Calculated properties

| compound | space group | method | remark | result |
|---|---|---|---|---|
| delafossite CuTaN2 | - | HSE06 with spin–orbit coupling | - | equilibrium electron-hole pair density of the undoped crystal at 900 K 1.5e+16 per cm³ |
| Sr2SnSe3 | Immm, no. 71 | r²SCAN with spin–orbit coupling | - | equilibrium electron-hole pair density of the undoped crystal at 900 K 1.8e+16 per cm³ |
| SrCuScTe2S | Cmcm, no. 63 | HSE06 with spin–orbit coupling | - | equilibrium electron-hole pair density of the undoped crystal at 600 K 4.2e+15 per cm³; equilibrium electron-hole pair density of the undoped crystal at 900 K 1.6e+17 per cm³ |
| SrMg2Bi2 | P-3m1, no. 164 | HSE06 with spin–orbit coupling | - | equilibrium electron-hole pair density of the undoped crystal at 300 K 8.8e+13 per cm³; equilibrium electron-hole pair density of the undoped crystal at 600 K 7.4e+16 per cm³; equilibrium electron-hole pair density of the undoped crystal at 900 K 1.2e+18 per cm³ |
| NaCl-type LaAs | - | HSE06 with spin–orbit coupling | - | equilibrium electron-hole pair density of the undoped crystal at 300 K 3e+19 per cm³; equilibrium electron-hole pair density of the undoped crystal at 600 K 4.6e+19 per cm³; equilibrium electron-hole pair density of the undoped crystal at 900 K 7e+19 per cm³ |
| trigonal BaSi2 | P-3m1, no. 164 | r²SCAN with spin–orbit coupling | The undoped crystal's own electrons and holes change the coefficient by 10 μV/K or more up to 10²¹ per cm³ at 300 K, up to 10²¹ at 600 K and up to 10²¹ at 900 K, and the second set's often at heavier doping and lower temperature too. Those values, of which some even have their sign reversed, hang on the overlap, and on giving electrons and holes the same relaxation time. r2SCAN can close a real gap. HSE06 gives these bands no gap | equilibrium electron-hole pair density of the undoped crystal at 300 K 1.6e+21 per cm³; equilibrium electron-hole pair density of the undoped crystal at 600 K 1.7e+21 per cm³; equilibrium electron-hole pair density of the undoped crystal at 900 K 1.7e+21 per cm³ |
| CuCoZrS4 | Imma | r²SCAN with spin–orbit coupling | The undoped crystal's own electrons and holes change the coefficient by 10 μV/K or more up to 10¹⁸ per cm³ at 300 K, up to 10²⁰ at 600 K and up to 10²⁰ at 900 K, and the second set's often at heavier doping and lower temperature too. Those values, of which some even have their sign reversed, hang on the gap, and on giving electrons and holes the same relaxation time. r2SCAN usually makes a gap too narrow | equilibrium electron-hole pair density of the undoped crystal at 300 K 1.8e+17 per cm³; equilibrium electron-hole pair density of the undoped crystal at 600 K 1.2e+19 per cm³; equilibrium electron-hole pair density of the undoped crystal at 900 K 6.9e+19 per cm³ |
| CaIrIn4 | Pmma, no. 51 | HSE06 with spin–orbit coupling | - | equilibrium electron-hole pair density of the undoped crystal at 300 K 3.4e+21 per cm³; equilibrium electron-hole pair density of the undoped crystal at 600 K 3.4e+21 per cm³; equilibrium electron-hole pair density of the undoped crystal at 900 K 3.4e+21 per cm³ |
| Ca6Sn2NF | Fm-3m, no. 225 | r²SCAN with spin–orbit coupling | The undoped crystal's own electrons and holes change the coefficient by 10 μV/K or more up to 10¹⁸ per cm³ at 600 K and up to 10¹⁹ at 900 K, and the second set's often at heavier doping and lower temperature too. Those values hang on the gap, and on giving electrons and holes the same relaxation time. r2SCAN usually makes a gap too narrow. HSE06 gives these bands a gap of 0.51 eV | equilibrium electron-hole pair density of the undoped crystal at 300 K 2.1e+16 per cm³; equilibrium electron-hole pair density of the undoped crystal at 600 K 1e+18 per cm³; equilibrium electron-hole pair density of the undoped crystal at 900 K 5.4e+18 per cm³ |
| CuScTe2 | R3m, no. 160 | r²SCAN with spin–orbit coupling | The undoped crystal's own electrons and holes change the coefficient by 10 μV/K or more up to 10¹⁹ per cm³ at 300 K, up to 10²⁰ at 600 K and up to 10²⁰ at 900 K, and the second set's often at heavier doping and lower temperature too. Those values, of which some even have their sign reversed, hang on the overlap, and on giving electrons and holes the same relaxation time. r2SCAN can close a real gap. HSE06 gives these bands a gap of 0.40 eV | equilibrium electron-hole pair density of the undoped crystal at 300 K 1.7e+19 per cm³; equilibrium electron-hole pair density of the undoped crystal at 600 K 5e+19 per cm³; equilibrium electron-hole pair density of the undoped crystal at 900 K 9.9e+19 per cm³ |
| AlGeP | P3m1, no. 156 | HSE06 with spin–orbit coupling | - | equilibrium electron-hole pair density of the undoped crystal at 600 K 4.9e+14 per cm³; equilibrium electron-hole pair density of the undoped crystal at 900 K 4.8e+16 per cm³ |
| Sr4Cu2O7 | P2_1/c, no. 14 | r²SCAN with spin–orbit coupling | The undoped crystal's own electrons and holes change the coefficient by 10 μV/K or more up to 10¹⁹ per cm³ at 900 K, and the second set's often at heavier doping and lower temperature too. Those values hang on the gap, and on giving electrons and holes the same relaxation time. r2SCAN usually makes a gap too narrow. HSE06 gives these bands a gap of 2.18 eV | equilibrium electron-hole pair density of the undoped crystal at 600 K 2.6e+16 per cm³; equilibrium electron-hole pair density of the undoped crystal at 900 K 1.9e+18 per cm³ |
| SiTe2 | I-42d | HSE06 with spin–orbit coupling | - | equilibrium electron-hole pair density of the undoped crystal at 900 K 1.3e+16 per cm³ |
| ZrS3 | Cmcm | HSE06 with spin–orbit coupling | - | equilibrium electron-hole pair density of the undoped crystal at 900 K 2.1e+15 per cm³ |
| BiI3 | P-31m, no. 162 | HSE06 with spin–orbit coupling | - | equilibrium electron-hole pair density of the undoped crystal at 900 K 7.6e+15 per cm³ |
| ordered Hg0.5Cd0.5S | R3m, no. 160 | r²SCAN with spin–orbit coupling | The undoped crystal's own electrons and holes change the coefficient by 10 μV/K or more up to 10¹⁸ per cm³ at 600 K and up to 10¹⁹ at 900 K, and the second set's often at heavier doping and lower temperature too. Those values, of which some even have their sign reversed, hang on the gap, and on giving electrons and holes the same relaxation time. r2SCAN usually makes a gap too narrow. HSE06 gives these bands a gap of 1.11 eV | equilibrium electron-hole pair density of the undoped crystal at 300 K 2.3e+14 per cm³; equilibrium electron-hole pair density of the undoped crystal at 600 K 1.1e+17 per cm³; equilibrium electron-hole pair density of the undoped crystal at 900 K 1.2e+18 per cm³ |